Calculated properties

r2SCAN meta-GGA predicts that K2CeCu2S4 in C2/m has a density of 3.88 g/cm³, an energy above competing phases of -10 meV/atom and a cohesive energy of 4.19 eV/atom.